DFT results

Crystal & Symmetry & Case & Theory & D(E) averaged from about 0.2 eV below to about 0.2 eV above EF [states/eV per atom] \\
\hline
monoclinic PdNi2BiIn6 & Pm & - & r2SCAN meta-GGA & 0.405 \\
hexagonal Hf5Al & P-62m & keeping the Ti5Al lattice & OFR2 & 0.558 \\